First-principles data

the Σ49 (853)[-111] symmetric tilt grain boundary in diamond-cubic Si | HSE06 hybrid DFT (remark: from thin grains and few k-points, so it can be tenths of an eV off; a lower structure may exist; may depend on the cell's size) | computed E_g: 1.38 eV | highest occupied level relative to the bulk valence band maximum: -0.09 eV | lowest unoccupied level measured from the bulk CBM: 0.15 eV
bare W(110), reaction Mo(CO)6 → Mo(CO)5* + CO*, 1.13 nm² cell, gas at 10 Pa | transition-state theory on rev-vdW-DF2//r2SCAN+rVV10 (remark: this method missed its lab check on sticking probabilities; from a constrained structure, not a true saddle; with estimated vibrations) | log10 of the rate constant of the reverse reaction in s⁻¹ at 250 °C: 7.1 | log10 of the reaction probability per surface collision at 250 °C: 0.0